DFT results

crystal, symmetry, case, theory, result
MgZnO2, Pmc21, "Sn substitutional on Zn (Sn_Zn), ordered alloy", r2SCAN meta-GGA, tin Bader net charge at a total defect charge of +2 2.39 e; tin Bader net charge at a total defect charge of +1 1.97 e; tin Bader net charge at a total defect charge of 0 1.45 e
clean InSb(110), -, "neutral Sn atom on In's site, 1.80 nm² cell", r2SCAN+rVV10, "Sn Bader charge, top atomic layer 0.29 e; q(Sn) from Bader partitioning, layer 2 0.37 e; QTAIM charge of the Sn atom in the third atomic layer 0.39 e; Bader charge of Sn in layer 4 0.40 e; QTAIM charge of the Sn atom in the sixth atomic layer 0.40 e"